The Ag_Zn defect (site 2 of 3) in MgZnO2 (Pmm2) (1 in 8) was studied in MS0, where its M_tot per cell equals 1 μ_B and its largest on-site spin moment equals 0.322 μ_B.
Within HSE06 hybrid DFT, Y2Pt2Bi(1 0 0) (P4/mbm) (11.8 Å film) is found to have a theoretical band gap Eg of 0.00 eV.
Within r²SCAN+rVV10, Sr2SbSnP (P-1) is found to have a theoretical largest spacing between adjacent energy levels near the Fermi level of 0.653 eV and a theoretical E_LUMO − E_HOMO of 0.653 eV.
Within r2SCAN meta-GGA, MgScCu2Ga2 (P-3m1) is found to have a unit-cell parameter a of 4.258 Å and a unit cell dimension c of 6.106 Å.
The V_O[0] defect (site 2 of 2) in PtNi3O6 (R3) (40-atom cell, from the pure elements) was studied in HSE06 hybrid DFT (remark: doubtful: it includes the strain energy of another functional's geometry), where its formation energy equals 1.99 eV.
TlSe-type InGaTe2(1 0 0) (I4/mcm) (4.1 Å film) was studied in DFT (PBEsol), where its valence band maximum below the vacuum level equals 4.96 eV.
Fe5Ir(1 0 0) (Cmmm) (8.1 Å film) was studied in DFT (PBEsol), where its net magnetization equals 2.27 Bohr magnetons per atom.
Au3Sb2(11-20) (R-3m) (5.9 Å film) was studied in rev-vdW-DF2, where its average DOS within approximately ±0.2 eV of the Fermi level equals 0.493 states/eV per atom.